DFT results

Q: What does ωB97M-V//ωB97X-D3(BJ) give for gaseous SiPh(OMe) (name: methoxo(phenyl)silicon) (remark: not checked against measurements)?
A: The vertical ionization energy is 8.21 eV, the adiabatic ionization potential is 7.74 eV, the VEA is 0.26 eV, the EA (adiabatic) is 0.45 eV and the vertical detachment energy of the anion is 0.54 eV.

Task: estimate the LAK on r2SCAN geometries result for an In atom (bonded to 5 O and 1 H; to 6 O without the defect; 2.07 Å from the defect) at an O vacancy holding two H (charge +2; as one H on metal and a hydroxyl; the missing O was bonded to 3 In and 1 Zn; nearest metals Zn at 1.9 Å, In at 2.1 Å, In at 2.2 Å, In at 2.4 Å and In at 3.6 Å) in amorphous In-Ga-Zn oxide (In:Ga:Zn = 4:1:1) (remark: such values missed their lab check, which had only other elements; a learned potential made the glass).
Answer: ¹¹⁵In quadrupole coupling C_Q (eQV_zz/h) 108 MHz

Task: estimate the rev-vdW-DF2 result for the band of the O-H stretch of weakly hydrogen-bonded OH bonded to Si (the higher in wavenumber of 2 such; 2 modes per cell) at the reacting site after the step O-H* + HfCl4 → O-HfCl3* + HCl on α-cristobalite SiO₂(101) surface with 4.9 single silanol groups per nm² (A_cell = 1.6 nm²) (remark: the product may have lower forms).
Answer: mean bond length ⟨r⟩ of the stretching bonds 0.974 Å

Task: estimate the r2SCAN+rVV10 result for the anatase polymorph of TiO₂ with 1 Ca and 2 Ta incorporated substitutionally at Ti sites for every 16 formula units (most stable arrangement identified, P1 cell fully relaxed at 0 GPa) (remark: not checked against measurements).
Answer: O weight at the valence band maximum (VBM) 0.97 and Ti contribution to the conduction band minimum 0.94

Task: estimate the r2SCAN+rVV10 result for the 180° wall between polar domains on the (314̄0) plane of wurtzite ZnSe (IDB* structure, kink-kink separation 3.5 cells, kink-mediated wall motion using the existing kinks, ε_biax = +3% (⊥ polar axis)) (remark: this method missed its lab check).
Answer: domain-wall expansion (wall-normal) 10 pm

Task: estimate the ωB97M-V without VV10//ωB97X-D3(BJ) result for gaseous Fe(CO)3(NMe3) (name: tricarbonyl(trimethylamine)iron) (remark: not checked against measurements).
Answer: mean static electronic polarisability 18.8 Å3

Q: What does GGA-PBEsol give for a (110) superlattice of rock-salt MgO and CaO (1 and 1 cation planes in turn, stress-free, space group P4/mmm, pseudocubic axes a ≤ b, single domain at 0 K and fixed strain) (remark: not checked against measurements; r2SCAN+rVV10 misses the rise in permittivity seen in real (Be,Mg)O films)?
A: The mean static dielectric constant ε0 is 37.5, the out-of-plane εs is 34.2, the static dielectric constant along a is 34.2, the static relative permittivity along the b axis is 34.2 and the zero-frequency relative permittivity for E ∥ c is 44.0.

Q: What does scalar-relativistic r2SCAN give for a two-atom system of uncharged F and Mg in free space (lowest-energy state found, μ > 0 for Mg(δ+) polarity)?
A: The μ(R = 0.4 Å) is -1.85 D, the μ(R = 0.45 Å) is -3.10 D, the μ(R = 0.5 Å) is -3.26 D, the μ(R = 0.6 Å) is -3.35 D, the μ(R = 0.7 Å) is -3.38 D and the μ(R = 0.8 Å) is 1.06 D.

Q: What does rev-vdW-DF2 give for Cl* on Ir(111) with 16.5 pre-adsorbed Si* per nm² (lateral cell area: 1.03 nm²) (remark: this method missed its lab check on clean surfaces; the layer has a lower arrangement that the search missed; the layer is metastable)?
A: The energy of adsorption (negative = exothermic) is -3.80 eV and the adsorption energy difference from the bare surface (positive if weaker) is -0.58 eV.

Task: estimate the HSE06 ΔSCF on r2SCAN+rVV10 geometries result for an N atom (bonded to 2 C, and to Hf of the surface) of intact adsorbed pyridine on bare (001) surface of monoclinic HfO₂ (coverage = 0.95/nm2) (remark: not checked against measurements; the surface is metastable, as it has a lower form; a bond of the surface opens).
Answer: core-level N 1s binding-energy shift (relative to N bonded to 2 C in gaseous pyridine) 1.26 eV

Q: What does a collision-limit estimate on ωB97M(2)//PBE0-D3(BJ) with Lindemann falloff give for the gas-phase reaction AlH2(dmap) → AlH2(CH3NCH2CH(CH3)O) + CH3 (dmap: 1-dimethylamino-2-propoxide) (remark: not checked against measurements)?
A: The log10(k_max / s⁻¹) at 300 °C in 100 Pa N₂, with k_max an upper bound on the rate constant is -10.8.

Task: estimate the PBEsol (partly with r2SCAN force constants) + T-matrix and Boltzmann transport result for Sc substituting for Si in β-Si₃N₄ (defects of charge -1 at 1×10²⁰ cm⁻³, no scattering by free electrons or holes, mean over crystal directions) (remark: the same calculation in r2SCAN missed its lab check on dopants that give free carriers; the defect's scattering is probably a little low; this method makes the pure crystal's conductivity far too high; a defect's relative effect may be much too large).
Answer: drop in κ_lat at T = 300 K 59 %

Task: estimate the DD-PBE0 result for one H substituting for O in amorphous InGaZnO₄ (site-averaged value) (remark: a learned potential made the glass; not checked against measurements).
Answer: reaction energy per H for filling the vacancy from H₂ gas (negative = favorable), charge state 0 when empty and +1 when filled, Fermi level at the CBM -0.14 eV and reaction energy per H for filling the vacancy from H₂ gas (negative = favorable), charge state +2 when empty and +1 when filled, Fermi level at the CBM -0.91 eV

Q: What does GGA-PBEsol give for pyrite-type CuS₂ (cell and coordinates from the r²SCAN meta-GGA)?
A: The ρ₀λ product (constant mean free path approximation) is 12.9 ×10⁻¹⁶ Ω m².

Task: estimate the ωB97X-D3(BJ) result for gaseous VI (name: vanadium monoiodide).
Answer: q_Hirshfeld(V) 0.29 e, q_Hirshfeld(I) -0.29 e, Hirshfeld spin density on V 3.91 and Hirshfeld spin density on I 0.09

Q: What does PBEsol on HSE06 geometries give for an O dangling bond (backed by one Si) (charge -1; 5.5 Å into the amorphous SiO2 from the interface; nearest its centre are O at 0.0 Å, Si at 1.5 Å and O at 2.7 Å) in a stack of SiO₂-capped Si₀.₇₅Ge₀.₂₅(001) pseudomorphically strained to silicon (remark: atoms' shifts narrowly missed their lab check; one small model of the interface; the alloy is an ordered stand-in)?
A: The initial-state O 1s core-level shift (CLS) in binding energy due to the defect for a single atom at 3.1 Å from its centre (higher in value of 2 inequivalent sites there) is -0.85 eV, the initial-state Si 2p binding energy shift due to the defect, for a single atom 3.4 Å from the defect centre is -1.03 eV, the initial-state Si 2p binding energy shift due to the defect, for a single atom 3.5 Å from the defect centre is -0.83 eV, the initial-state Si 2p binding energy shift due to the defect, for a single atom 3.6 Å from the defect centre is -0.97 eV, the initial-state Si 2p binding energy shift due to the defect, for a single atom 3.7 Å from the defect centre is -0.90 eV and the initial-state O 1s binding energy shift due to the defect, for a single atom 3.7 Å from the defect centre is -0.76 eV.